{"compound": "Ag3BiCl7", "space_group": "Cm", "method": "HSE06", "max. abs. magnetic moment per Ag atom (within atomic spheres) [μ_B]": 0.35, "max. abs. magnetic moment per Cl atom (within atomic spheres) [μ_B]": 0.12}